According to DFT-PBEsol, Na2LiCoH6 [P-3m1] has an electron effective mass m* of 0.70 m_e.
At the DFT-r2SCAN level, a (11-20) slab of CoPt2Cu [R3m] (5.3 Å film) shows a density of states N(E) averaged over approximately EF ± 0.2 eV of 0.722 states/eV per atom, a spin polarisation near the Fermi level of -42.06 % and a largest on-site spin moment of 2.213 μB.
According to BLYP, Pd substituting for Ge in Fe3Ge [Pm-3m] (1 in 8) has a density of states N(E) averaged over approximately EF ± 0.4 eV of 0.787 states/eV per atom, a spin polarisation near the Fermi level of -42.19 % and a largest on-site spin moment of 2.273 μB.
At the optB88-vdW level, a La dopant on an Y site in Y2FePt3Si4 [C222] (1 in 6) shows a density of states N(E) averaged over approximately EF ± 0.4 eV of 0.450 states/eV per atom.
At the DFT (LDA) level, a (010) slab of Y2GeAs [Cmcm] (11.1 Å film) shows a vacuum work function of 4.13 eV.
According to DFT-PBEsol, the neutral Pt vacancy (site 1 of 4) in Pt9Cu2In [P4/mmm] (24-atom cell) has a density of states N(E) averaged over approximately EF ± 0.4 eV of 0.842 states/eV per atom.
At the r2SCAN+D3(BJ) level, a 2D form of TiNbSe [P4/nmm] (1 layer) shows a vacuum work function of 4.39 eV.
At the DFT-r2SCAN level, a neutral Mo self-interstitial in TaWMo2Se8 [Cm] (24-atom cell) (remark: doubtful: the cells may differ in a second way, such as a distortion that only some of them made, so their differences needn't come from the stated change) shows a density of states N(E) averaged over approximately EF ± 0.4 eV of 0.218 states/eV per atom.
According to DFT (LDA), Br substituting for Se (site 2 of 2) in Ca5MnSe6 [C2/m] (1 in 18) has a M_tot per cell of 14 μB and a largest on-site spin moment of 4.649 μB.
According to mTASK, a 2D form of NbS2H [R3m] (2 layers) has an IP of 6.64 eV.
At the HISS+SOC level, a (100) slab of silver gallium telluride (AgGaTe2) [P21/c] (7.6 Å film) shows an IP of 5.49 eV.
At the MACE-MPA-0 (machine-learned potential) level, a (100) slab of Ti5ZnSb2 [I4/mcm] (10.4 Å film) shows a surface formation energy of 1.32 J m-2.